We ran r2SCAN shifted to the HSE06 gap on NaLi2CuS2 (Ibam) and found that its direct absorption edge (α = 1 μm⁻¹) is 3.99 eV, its theoretical energy difference ΔE (absorption onset minus band gap) is 0.51 eV, its direct absorption edge (α = 10 μm⁻¹) is 4.40 eV, its direct absorption coefficient at 589 nm is 0.00 per μm and its theoretical maximum power conversion efficiency of a 0.5 μm thick solar cell from direct absorption is 0.2 %.

When Pb2ThF8 (C2/m) is calculated with r2SCAN shifted to the HSE06 gap with spin–orbit coupling, the direct absorption edge (α = 1 μm⁻¹) is 6.22 eV, the theoretical energy difference ΔE (absorption onset minus band gap) is 0.16 eV, the direct absorption edge (α = 10 μm⁻¹) is 6.42 eV, the direct absorption coefficient at 589 nm is 0.00 per μm and the theoretical maximum power conversion efficiency of a 0.5 μm thick solar cell from direct absorption is 0.0 %.

We ran r2SCAN shifted to the HSE06 gap on ZnPtO3 (R-3) and found that its direct absorption edge (α = 1 μm⁻¹) is 3.50 eV, its theoretical energy difference ΔE (absorption onset minus band gap) is 0.19 eV, its direct absorption edge (α = 10 μm⁻¹) is 3.73 eV, its direct absorption coefficient at 589 nm is 0.00 per μm and its theoretical maximum power conversion efficiency of a 0.5 μm thick solar cell from direct absorption is 1.2 %.

We ran r2SCAN shifted to the HSE06 gap on AcCuOS (P4/nmm) and found that its direct absorption edge (α = 1 μm⁻¹) is 2.96 eV, its theoretical energy difference ΔE (absorption onset minus band gap) is 0.15 eV, its direct absorption edge (α = 10 μm⁻¹) is 3.63 eV, its direct absorption coefficient at 589 nm is 0.00 per μm and its theoretical maximum power conversion efficiency of a 0.5 μm thick solar cell from direct absorption is 4.8 %.

When NaLi2TaO4 (I-42m) is calculated with r2SCAN shifted to the HSE06 gap, the direct absorption edge (α = 1 μm⁻¹) is 7.33 eV, the theoretical energy difference ΔE (absorption onset minus band gap) is 0.81 eV, the direct absorption edge (α = 10 μm⁻¹) is 7.48 eV, the direct absorption coefficient at 589 nm is 0.00 per μm and the theoretical maximum power conversion efficiency of a 0.5 μm thick solar cell from direct absorption is 0.0 %.

We ran r2SCAN+U shifted to the HSE06 gap on ZnFe2(SeO3)4 (Pc) and found that its direct absorption edge (α = 1 μm⁻¹) is 3.51 eV, its theoretical energy difference ΔE (absorption onset minus band gap) is 0.03 eV, its direct absorption edge (α = 10 μm⁻¹) is 3.69 eV, its direct absorption coefficient at 589 nm is 0.00 per μm and its theoretical maximum power conversion efficiency of a 0.5 μm thick solar cell from direct absorption is 1.2 %.

We ran r2SCAN+rVV10 shifted to the HSE06 gap on C7H10FO7PS (P-1) and found that its direct absorption edge (α = 1 μm⁻¹) is 5.43 eV, its theoretical energy difference ΔE (absorption onset minus band gap) is 0.01 eV, its direct absorption edge (α = 10 μm⁻¹) is 5.48 eV, its direct absorption coefficient at 589 nm is 0.00 per μm and its theoretical maximum power conversion efficiency of a 0.5 μm thick solar cell from direct absorption is 0.0 %.

We ran r2SCAN shifted to the HSE06 gap on CsLiBaF4 (Cmcm) and found that its direct absorption edge (α = 1 μm⁻¹) is 8.76 eV, its theoretical energy difference ΔE (absorption onset minus band gap) is 0.53 eV, its direct absorption edge (α = 10 μm⁻¹) is 9.50 eV, its direct absorption coefficient at 589 nm is 0.00 per μm and its theoretical maximum power conversion efficiency of a 0.5 μm thick solar cell from direct absorption is 0.0 %.

When C6H15BrN2O4 (P21) is calculated with r2SCAN+rVV10 shifted to the HSE06 gap, the direct absorption edge (α = 1 μm⁻¹) is 6.72 eV, the theoretical energy difference ΔE (absorption onset minus band gap) is 0.10 eV, the direct absorption edge (α = 10 μm⁻¹) is 7.46 eV, the direct absorption coefficient at 589 nm is 0.00 per μm and the theoretical maximum power conversion efficiency of a 0.5 μm thick solar cell from direct absorption is 0.0 %.

We ran r2SCAN+rVV10 shifted to the HSE06 gap on RbSrSbS4 (P21/m) and found that its direct absorption edge (α = 1 μm⁻¹) is 3.11 eV, its theoretical energy difference ΔE (absorption onset minus band gap) is 0.03 eV, its direct absorption edge (α = 10 μm⁻¹) is 3.48 eV, its direct absorption coefficient at 589 nm is 0.00 per μm and its theoretical maximum power conversion efficiency of a 0.5 μm thick solar cell from direct absorption is 3.3 %.

We ran r2SCAN+rVV10 shifted to the HSE06 gap on C10H17NO (P-1) and found that its direct absorption edge (α = 1 μm⁻¹) is 4.36 eV, its theoretical energy difference ΔE (absorption onset minus band gap) is 0.03 eV, its direct absorption edge (α = 10 μm⁻¹) is 4.36 eV, its direct absorption coefficient at 589 nm is 0.00 per μm and its theoretical maximum power conversion efficiency of a 0.5 μm thick solar cell from direct absorption is 0.0 %.

We ran r2SCAN+rVV10 shifted to the HSE06 gap on Cs3Sr2SnBr9 (P-3m1) and found that its direct absorption edge (α = 1 μm⁻¹) is 4.29 eV, its theoretical energy difference ΔE (absorption onset minus band gap) is 0.18 eV, its direct absorption edge (α = 10 μm⁻¹) is 4.41 eV, its direct absorption coefficient at 589 nm is 0.00 per μm and its theoretical maximum power conversion efficiency of a 0.5 μm thick solar cell from direct absorption is 0.0 %.

We ran r2SCAN shifted to the HSE06 gap on RbCu2H3Se2O10 (C2/m) and found that its direct absorption edge (α = 1 μm⁻¹) is 4.24 eV, its theoretical energy difference ΔE (absorption onset minus band gap) is 0.10 eV, its direct absorption edge (α = 10 μm⁻¹) is 4.27 eV, its direct absorption coefficient at 589 nm is 0.00 per μm and its theoretical maximum power conversion efficiency of a 0.5 μm thick solar cell from direct absorption is 0.0 %.

When MgMnO2 (Pmmn) is calculated with r2SCAN+U shifted to the HSE06 gap, the direct absorption edge (α = 1 μm⁻¹) is 4.45 eV, the theoretical energy difference ΔE (absorption onset minus band gap) is 0.83 eV, the direct absorption edge (α = 10 μm⁻¹) is 5.23 eV, the direct absorption coefficient at 589 nm is 0.00 per μm and the theoretical maximum power conversion efficiency of a 0.5 μm thick solar cell from direct absorption is 0.0 %.

We ran r2SCAN+rVV10 shifted to the HSE06 gap on Mg3O(OH)4 (P-3m1) and found that its direct absorption edge (α = 1 μm⁻¹) is 5.88 eV, its theoretical energy difference ΔE (absorption onset minus band gap) is 0.04 eV, its direct absorption edge (α = 10 μm⁻¹) is 6.98 eV, its direct absorption coefficient at 589 nm is 0.00 per μm and its theoretical maximum power conversion efficiency of a 0.5 μm thick solar cell from direct absorption is 0.0 %.

When Rb3KMg2Cl8 (P-3m1) is calculated with r2SCAN+rVV10 shifted to the HSE06 gap, the direct absorption edge (α = 1 μm⁻¹) is 6.28 eV, the theoretical energy difference ΔE (absorption onset minus band gap) is 0.05 eV, the direct absorption edge (α = 10 μm⁻¹) is 7.34 eV, the direct absorption coefficient at 589 nm is 0.00 per μm and the theoretical maximum power conversion efficiency of a 0.5 μm thick solar cell from direct absorption is 0.0 %.

We ran r2SCAN+rVV10 shifted to the HSE06 gap on ZnPt(NH3)4(C2O4)2·4H2O (Immm) and found that its direct absorption edge (α = 1 μm⁻¹) is 4.96 eV, its theoretical energy difference ΔE (absorption onset minus band gap) is 0.25 eV, its direct absorption edge (α = 10 μm⁻¹) is 6.60 eV, its direct absorption coefficient at 589 nm is 0.00 per μm and its theoretical maximum power conversion efficiency of a 0.5 μm thick solar cell from direct absorption is 0.0 %.

We ran r2SCAN+rVV10 shifted to the HSE06 gap on β-C2H2CaO4 and found that its direct absorption edge (α = 1 μm⁻¹) is 6.66 eV, its theoretical energy difference ΔE (absorption onset minus band gap) is 0.17 eV, its direct absorption edge (α = 10 μm⁻¹) is 7.09 eV, its direct absorption coefficient at 589 nm is 0.00 per μm and its theoretical maximum power conversion efficiency of a 0.5 μm thick solar cell from direct absorption is 0.0 %.

We ran r2SCAN+rVV10 shifted to the HSE06 gap on Rb4KTl3Cl8 (R-3m) and found that its direct absorption edge (α = 1 μm⁻¹) is 4.91 eV, its theoretical energy difference ΔE (absorption onset minus band gap) is 0.13 eV, its direct absorption edge (α = 10 μm⁻¹) is 5.37 eV, its direct absorption coefficient at 589 nm is 0.00 per μm and its theoretical maximum power conversion efficiency of a 0.5 μm thick solar cell from direct absorption is 0.0 %.

We ran r2SCAN shifted to the HSE06 gap on In3GaO6 (R-3) and found that its direct absorption edge (α = 1 μm⁻¹) is 3.56 eV, its theoretical energy difference ΔE (absorption onset minus band gap) is 0.56 eV, its direct absorption edge (α = 10 μm⁻¹) is 4.21 eV, its direct absorption coefficient at 589 nm is 0.00 per μm and its theoretical maximum power conversion efficiency of a 0.5 μm thick solar cell from direct absorption is 1.1 %.

We ran r2SCAN shifted to the HSE06 gap on RaIn2O4 (P2_1/m) and found that its direct absorption edge (α = 1 μm⁻¹) is 3.99 eV, its theoretical energy difference ΔE (absorption onset minus band gap) is 0.61 eV, its direct absorption edge (α = 10 μm⁻¹) is 4.49 eV, its direct absorption coefficient at 589 nm is 0.00 per μm and its theoretical maximum power conversion efficiency of a 0.5 μm thick solar cell from direct absorption is 0.1 %.

We ran r2SCAN+rVV10 shifted to the HSE06 gap on Th2H2TeS2 (R-3m) and found that its direct absorption edge (α = 1 μm⁻¹) is 3.47 eV, its theoretical energy difference ΔE (absorption onset minus band gap) is 0.06 eV, its direct absorption edge (α = 10 μm⁻¹) is 3.57 eV, its direct absorption coefficient at 589 nm is 0.00 per μm and its theoretical maximum power conversion efficiency of a 0.5 μm thick solar cell from direct absorption is 1.4 %.

We ran r2SCAN+rVV10 shifted to the HSE06 gap on α-BeI2 (Ibam) and found that its direct absorption edge (α = 1 μm⁻¹) is 5.17 eV, its theoretical energy difference ΔE (absorption onset minus band gap) is 0.39 eV, its direct absorption edge (α = 10 μm⁻¹) is 5.69 eV, its direct absorption coefficient at 589 nm is 0.00 per μm and its theoretical maximum power conversion efficiency of a 0.5 μm thick solar cell from direct absorption is 0.0 %.

We ran r2SCAN shifted to the HSE06 gap on CsZnPO4 (Pna2_1) and found that its direct absorption edge (α = 1 μm⁻¹) is 6.84 eV, its theoretical energy difference ΔE (absorption onset minus band gap) is 0.86 eV, its direct absorption edge (α = 10 μm⁻¹) is 7.56 eV, its direct absorption coefficient at 589 nm is 0.00 per μm and its theoretical maximum power conversion efficiency of a 0.5 μm thick solar cell from direct absorption is 0.0 %.

When Na5LiBr6 (C2/m) is calculated with r2SCAN+rVV10 shifted to the HSE06 gap, the direct absorption edge (α = 1 μm⁻¹) is 5.58 eV, the theoretical energy difference ΔE (absorption onset minus band gap) is 0.02 eV, the direct absorption edge (α = 10 μm⁻¹) is 6.31 eV, the direct absorption coefficient at 589 nm is 0.00 per μm and the theoretical maximum power conversion efficiency of a 0.5 μm thick solar cell from direct absorption is 0.0 %.

We ran r2SCAN shifted to the HSE06 gap with spin–orbit coupling on BaAg2PbCl6 (R3) and found that its direct absorption edge (α = 1 μm⁻¹) is 3.65 eV, its theoretical energy difference ΔE (absorption onset minus band gap) is 0.22 eV, its direct absorption edge (α = 10 μm⁻¹) is 4.54 eV, its direct absorption coefficient at 589 nm is 0.00 per μm and its theoretical maximum power conversion efficiency of a 0.5 μm thick solar cell from direct absorption is 0.6 %.

When Ba2FeO3F (P4/nmm) is calculated with r2SCAN+U shifted to the HSE06 gap, the direct absorption edge (α = 1 μm⁻¹) is 3.91 eV, the theoretical energy difference ΔE (absorption onset minus band gap) is 0.10 eV, the direct absorption edge (α = 10 μm⁻¹) is 4.06 eV, the direct absorption coefficient at 589 nm is 0.00 per μm and the theoretical maximum power conversion efficiency of a 0.5 μm thick solar cell from direct absorption is 0.1 %.

We ran r2SCAN+rVV10 shifted to the HSE06 gap on C2H6BaN4O5 (P21/c) and found that its direct absorption edge (α = 1 μm⁻¹) is 5.92 eV, its theoretical energy difference ΔE (absorption onset minus band gap) is 0.02 eV, its direct absorption edge (α = 10 μm⁻¹) is 5.92 eV, its direct absorption coefficient at 589 nm is 0.00 per μm and its theoretical maximum power conversion efficiency of a 0.5 μm thick solar cell from direct absorption is 0.0 %.

When K2TlTiCl6 (P-1) is calculated with r2SCAN+U+rVV10 shifted to the HSE06 gap, the direct absorption edge (α = 1 μm⁻¹) is 3.86 eV, the theoretical energy difference ΔE (absorption onset minus band gap) is 1.17 eV, the direct absorption edge (α = 10 μm⁻¹) is 4.66 eV, the direct absorption coefficient at 589 nm is 0.00 per μm and the theoretical maximum power conversion efficiency of a 0.5 μm thick solar cell from direct absorption is 1.3 %.

We ran r2SCAN shifted to the HSE06 gap on Cs3Au2Br (Immm) and found that its direct absorption edge (α = 1 μm⁻¹) is 3.23 eV, its theoretical energy difference ΔE (absorption onset minus band gap) is 0.13 eV, its direct absorption edge (α = 10 μm⁻¹) is 3.43 eV, its direct absorption coefficient at 589 nm is 0.00 per μm and its theoretical maximum power conversion efficiency of a 0.5 μm thick solar cell from direct absorption is 2.5 %.

We ran r2SCAN+U shifted to the HSE06 gap on Cs4UBr7 (C2/m) and found that its direct absorption edge (α = 1 μm⁻¹) is 2.81 eV, its theoretical energy difference ΔE (absorption onset minus band gap) is 0.00 eV, its direct absorption edge (α = 10 μm⁻¹) is 5.60 eV, its direct absorption coefficient at 589 nm is 0.00 per μm and its theoretical maximum power conversion efficiency of a 0.5 μm thick solar cell from direct absorption is 6.1 %.

When Cs3Bi(AsO4)2 (P-3m1) is calculated with r2SCAN shifted to the HSE06 gap, the direct absorption edge (α = 1 μm⁻¹) is 5.08 eV, the theoretical energy difference ΔE (absorption onset minus band gap) is 1.02 eV, the direct absorption edge (α = 10 μm⁻¹) is 5.36 eV, the direct absorption coefficient at 589 nm is 0.00 per μm and the theoretical maximum power conversion efficiency of a 0.5 μm thick solar cell from direct absorption is 0.0 %.